Simulation summary

crystal & space group & case & method & remark & result \\
\hline
EuPd2Sn2 & P4/nmm & - & GGA-PBEsol & doubtful & N(E) within ~0.2 eV of EF 1.024 states/eV per atom; spin polarisation of the electronic states near the Fermi level 55.57 % \\
ordered WGe0.5Si1.5 & Cm, no. 8 & [001] axis strained uniaxially by +2% & GGA-PBEsol & - & N(E) within ~0.2 eV of EF 0.123 states/eV per atom; ΔE vs. the undeformed cell 6.136 meV/atom; uniaxial stress (tension positive) 7.068 GPa \\
ordered Mo0.25W0.75 & Fm-3m, no. 225 & -1% (001) biaxial strain & GGA-PBEsol & doubtful: the k-mesh, or the interpolation on it, may be too coarse & N(E) within ~0.2 eV of EF 0.509 states/eV per atom; ⟨vF⟩ 5.423 10⁵ m/s \\
AgCu2Sb & F-43m, no. 216 & at 6 GPa & r²SCAN & - & N(E) within ~0.2 eV of EF 0.270 states/eV per atom; ⟨vF⟩ 6.548 10⁵ m/s \\
CeLaFe2Ge2 & P4mm, no. 99 & - & GGA-PBEsol & doubtful & N(E) within ~0.2 eV of EF 0.862 states/eV per atom \\
Ca2TiRuO6 & P4/mmm & on the lattice of Sr2TiRuO6 & rVV10 & - & N(E) within ~0.2 eV of EF 0.361 states/eV per atom; spin polarisation of the electronic states near the Fermi level 25.00 % \\
bismuth-I & - & - & rSCAN & doubtful: the k-mesh, or the interpolation on it, may be too coarse & N(E) within ~0.2 eV of EF 0.043 states/eV per atom \\
Ba2Sb & I4/mmm, no. 139 & - & GGA-PBE & - & N(E) within ~0.2 eV of EF 0.607 states/eV per atom \\
Cu6SnSb & Pmm2, no. 25 & [001] axis strained uniaxially by +1.5% & r²SCAN & - & N(E) within ~0.2 eV of EF 0.210 states/eV per atom \\
Cs2AuF4 & I4/mmm, no. 139 & -1.2% (001) biaxial strain & LDA & - & N(E) within ~0.2 eV of EF 0.382 states/eV per atom \\
TaNbP2 & Pmm2 & +1.8% shear strain between [001] and [010] & rev-vdW-DF2 & - & N(E) within ~0.2 eV of EF 0.198 states/eV per atom; ΔE vs. the undeformed cell 3.144 meV/atom; tangential stress 3.497 GPa \\
Li2PbIn & Fm-3m, no. 225 & - & r²SCAN & - & N(E) within ~0.2 eV of EF 0.293 states/eV per atom; ⟨vF⟩ 12.43 10⁵ m/s \\
ErAl2Ge2 & P-3m1, no. 164 & - & GGA-PBEsol & - & N(E) within ~0.2 eV of EF 2.318 states/eV per atom; spin polarisation of the electronic states near the Fermi level -92.54 %; largest single-site spin moment (m_max) 2.389 Bohr magnetons \\
L12 PdAu3 & Pm-3m, no. 221 & - & PBE+SOC & doubtful & N(E) within ~0.2 eV of EF 0.336 states/eV per atom \\
Ba2CuTeSe6 & I4/m & - & AM05 & - & N(E) within ~0.2 eV of EF 0.240 states/eV per atom \\
RuAu4 & R-3m & +1.5% biaxial strain in the (0001) plane & r²SCAN & - & N(E) within ~0.2 eV of EF 0.514 states/eV per atom; spin polarisation of the electronic states near the Fermi level -24.94 %; largest single-site spin moment (m_max) 1.475 Bohr magnetons \\
SrAg4PSb & R3m, no. 160 & -2% (0001) biaxial strain & GGA-PBEsol & - & N(E) within ~0.2 eV of EF 0.191 states/eV per atom; ΔE vs. the undeformed cell 9.360 meV/atom; mean in-plane stress σ∥ (positive = tensile) -3.613 GPa \\
TiSeS & P-3m1, no. 164 & [11-20] axis strained uniaxially by +0.8% & PBE+D3(BJ) & - & N(E) within ~0.2 eV of EF 0.273 states/eV per atom; ΔE vs. the undeformed cell 0.438 meV/atom; uniaxial stress (tension positive) 1.007 GPa \\
Pd5PbGe & R3m, no. 160 & - & GGA-PBE & - & N(E) within ~0.2 eV of EF 0.600 states/eV per atom \\
RhPt2Pd2Au3 & P2/m & - & LDA & - & N(E) within ~0.2 eV of EF 1.327 states/eV per atom \\
LiPtF6 & R-3, no. 148 & [0001] axis strained uniaxially by +1% & GGA-PBE & - & N(E) within ~0.2 eV of EF 1.015 states/eV per atom; ΔE vs. the undeformed cell 0.100 meV/atom; uniaxial stress (tension positive) 0.364 GPa \\
CaCu2PbSe4 & I-4, no. 82 & - & GGA-PBEsol & doubtful & N(E) within ~0.2 eV of EF 0.351 states/eV per atom \\
In2NP & P4/mmm, no. 123 & - & RPBE & - & N(E) within ~0.2 eV of EF 0.399 states/eV per atom; ⟨vF⟩ 4.912 10⁵ m/s \\
LaIrGe3 & I4mm, no. 107 & at 6 GPa & GGA-PBE & - & N(E) within ~0.2 eV of EF 0.311 states/eV per atom \\